DFT results

We ran DD-PBE0 on HSE06 geometries on the Cu–Ga complex (Cu_i–Ga_Al) in alpha-Al2O3 in R-3c, no. 167 (charge +2, spin 1/2, about C1 symmetry, nucleus: O with 1 Cu at 1.91 Å and 4 Al at 1.91 to 2.09 Å, 1.91 Å from the atom with the most spin) and found that its isotropic ¹⁷O hyperfine coupling a is -38.9 MHz, its axial ¹⁷O hyperfine coupling b (A∥ = a + 2b) is -14.9 MHz, its quadrupole coupling eQVzz/h of ¹⁷O is 2.50 MHz and its net spin on the atom (in its Voronoi cell) is 0.076 electrons.

We ran PBEsol on HSE06 geometries on Ta on Hf's site next to Y on Hf's site in HfZrO4 in Pc (polar orthorhombic phase, Hf and Zr in alternate (001) planes, charge +1, spin 1/2, about C1 symmetry, nucleus: O with 1 Hf at 2.03 Å, 1 Zr at 2.14 Å, 1 O at 2.33 Å and 1 Y at 2.42 Å, 2.33 Å from the atom with the most spin) (remark: a lower, rearranged state exists) and found that its isotropic ¹⁷O hyperfine coupling a is -25.2 MHz, its axial ¹⁷O hyperfine coupling b (A∥ = a + 2b) is -51.6 MHz, its quadrupole coupling eQVzz/h of ¹⁷O is -5.06 MHz and its net spin on the atom (in its Voronoi cell) is 0.338 electrons.

We ran HSE06 on the Si–C complex (Si_Hf–C_O) in baddeleyite-type HfO2 (charge -1, spin 1/2, on the O site with 4 Hf at a mean 2.20 Å, about C1 symmetry, nucleus: O with 3 Hf at 2.03 to 2.14 Å, 3.06 Å from the atom with the most spin) (remark: this charge is never the stable one) and found that its isotropic ¹⁷O hyperfine coupling a is -8.47 MHz, its axial ¹⁷O hyperfine coupling b (A∥ = a + 2b) is -3.69 MHz, its quadrupole coupling eQVzz/h of ¹⁷O is -0.84 MHz, its field-gradient asymmetry η is 0.24, its net spin on the atom (in its Voronoi cell) is 0.028 electrons and its net s spin on the atom (in its PAW sphere) is 0.001 electrons.

When the S–P complex (S_O–P_Si) in α-quartz SiO2 (charge 0, spin 1/2, about C1 symmetry, nucleus: O with 2 Si at 1.61 Å, 4.81 Å from the atom with the most spin) is calculated with DD-PBE0 on HSE06 geometries (remark: this charge is never the stable one), the isotropic ¹⁷O hyperfine coupling a is -8.51 MHz, the axial ¹⁷O hyperfine coupling b (A∥ = a + 2b) is -1.57 MHz, the quadrupole coupling eQVzz/h of ¹⁷O is -5.73 MHz and the net spin on the atom (in its Voronoi cell) is 0.016 electrons.

We ran HSE06 on the vacancy–Ca complex (V_O–Ca_Zr) in monoclinic ZrO2 (charge +1, spin 1/2, on the O site with 3 Zr at a mean 2.09 Å, about C1 symmetry, nucleus: O with 2 Zr at 1.98 to 2.08 Å and 1 Ca at 2.27 Å, 2.83 Å from the atom with the most spin) (remark: this charge is never the stable one) and found that its isotropic ¹⁷O hyperfine coupling a is -5.84 MHz, its axial ¹⁷O hyperfine coupling b (A∥ = a + 2b) is -5.44 MHz, its quadrupole coupling eQVzz/h of ¹⁷O is 1.36 MHz, its field-gradient asymmetry η is 0.56, its net spin on the atom (in its Voronoi cell) is 0.030 electrons and its net s spin on the atom (in its PAW sphere) is 0.001 electrons.

We ran DD-PBE0 on HSE06 geometries on the Sc–F complex (Sc_Mg–F_O) in periclase (MgO) (charge 0, spin 1, about Cs symmetry, nucleus: O with 5 Mg at 2.02 to 2.14 Å and 1 Sc at 2.19 Å, 2.19 Å from the atom with the most spin, mean of 2 alike) (remark: the ground state is unsure) and found that its isotropic ¹⁷O hyperfine coupling a is -24.2 MHz, its axial ¹⁷O hyperfine coupling b (A∥ = a + 2b) is -3.16 MHz, its quadrupole coupling eQVzz/h of ¹⁷O is -0.93 MHz and its net spin on the atom (in its Voronoi cell) is 0.061 electrons.

When Sn on Ga's site next to a vacancy of Ga in β-Ga2O3 in C2/m (charge 0, spin 1, on the Ga site with 4 O at a mean 1.84 Å and the Ga site with 4 O at a mean 1.84 Å, about C2h symmetry, nucleus: O with 4 Ga at 1.88 to 2.10 Å, 2.77 Å from the atom with the most spin, mean of 4 alike) is calculated with HSE06, the isotropic ¹⁷O hyperfine coupling a is -1.87 MHz, the axial ¹⁷O hyperfine coupling b (A∥ = a + 2b) is -2.21 MHz, the quadrupole coupling eQVzz/h of ¹⁷O is -2.30 MHz, the field-gradient asymmetry η is 0.39, the net spin on the atom (in its Voronoi cell) is 0.022 electrons and the net s spin on the atom (in its PAW sphere) is 0.001 electrons.

We ran PBEsol on HSE06 geometries on Co at the Ti position (Co_Ti) in tetragonal SrTiO3 in I4/mcm, no. 140 (charge 0, spin 1/2, about C1 symmetry, nucleus: O with 1 Co at 1.91 Å, 1 Ti at 1.98 Å and 4 Sr at 2.66 to 2.77 Å, 1.91 Å from the atom with the most spin) (remark: some of the distortion may be the host's own) and found that its isotropic ¹⁷O hyperfine coupling a is -1.22 MHz, its axial ¹⁷O hyperfine coupling b (A∥ = a + 2b) is 2.28 MHz, its quadrupole coupling eQVzz/h of ¹⁷O is -5.93 MHz and its net spin on the atom (in its Voronoi cell) is -0.020 electrons.

When Al on Y's site next to N on O's site in cubic Y2O3 in Ia-3 (charge +2, spin 1/2, on the Y site with 6 O at a mean 2.28 Å, about C1 symmetry, nucleus: O with 1 Al at 1.81 Å and 3 Y at 2.30 to 2.45 Å, 2.73 Å from the atom with the most spin) is calculated with DD-PBE0 on HSE06 geometries, the isotropic ¹⁷O hyperfine coupling a is -3.98 MHz, the axial ¹⁷O hyperfine coupling b (A∥ = a + 2b) is -2.28 MHz, the quadrupole coupling eQVzz/h of ¹⁷O is -1.94 MHz and the net spin on the atom (in its Voronoi cell) is 0.012 electrons.

We ran HSE06 on the N–N complex (N_O–N_O) in bixbyite In2O3 (charge +2, spin 1, about C2 symmetry, nucleus: O with 4 In at 2.10 to 2.28 Å, 3.25 Å from the atom with the most spin, mean of 2 alike) and found that its isotropic ¹⁷O hyperfine coupling a is -4.50 MHz, its axial ¹⁷O hyperfine coupling b (A∥ = a + 2b) is -1.25 MHz, its quadrupole coupling eQVzz/h of ¹⁷O is -1.62 MHz, its field-gradient asymmetry η is 0.35, its net spin on the atom (in its Voronoi cell) is 0.014 electrons and its net s spin on the atom (in its PAW sphere) is 0.001 electrons.

We ran r2SCAN on HSE06 geometries on Ti on Hf's site next to a vacancy of O in HfSiO4 in I41/amd (charge +1, spin 1/2, about Cs symmetry, nucleus: O with 1 Si at 1.62 Å, 1 Ti at 2.07 Å and 1 Hf at 2.29 Å, 2.07 Å from the atom with the most spin, mean of 2 alike) (remark: in a test radical the isotropic part was over 25% off the all-electron value) and found that its isotropic ¹⁷O hyperfine coupling a is 5.58 MHz and its axial ¹⁷O hyperfine coupling b (A∥ = a + 2b) is -0.87 MHz.

When Rh at the Ti position (Rh_Ti) in rutile TiO2 (charge +2, spin 3/2, about C2 symmetry, nucleus: O with 3 Ti at 1.95 to 1.98 Å, 3.53 Å from the atom with the most spin, mean of 4 alike) is calculated with r2SCAN on HSE06 geometries (remark: the ground state is unsure; in a test radical the isotropic part was over 25% off the all-electron value), the isotropic ¹⁷O hyperfine coupling a is -1.43 MHz and the axial ¹⁷O hyperfine coupling b (A∥ = a + 2b) is -0.71 MHz.